Computed values

a single Ir adatom on Au(111) under 3% of biaxial tension | r2SCAN+rVV10 (remark: this method missed its lab check on metal adatoms; functionals disagree on its spin; one such structure, met by chance) | adsorption energy vs. the gas-phase atom in the incorporated or restructured geometry -5.265 eV
isolated Ti(ads) at step B (triangular microfacet) of Mg(0001) | r2SCAN+rVV10 (remark: this method missed its lab check on metal adatoms; one such structure, met by chance) | adsorption energy vs. the gas-phase atom in the incorporated or restructured geometry -3.187 eV
a single Ti adatom at an A step (with a square microfacet) of Cu(111) | r2SCAN+rVV10 (remark: this method missed its lab check on metal adatoms; one such structure, met by chance) | adsorption energy vs. the gas-phase atom in the incorporated or restructured geometry -4.264 eV